Computed values

| Formula | Symmetry | Theory | Density of states within about 0.2 eV of the Fermi level [states/eV per atom] |
|---|---|---|---|
| Y3Pt2Ni3 | P-62m | r2SCAN meta-GGA | 0.431 |
| Y3Co2Zn4 | P-6 | rMS-RPBEl | 0.778 |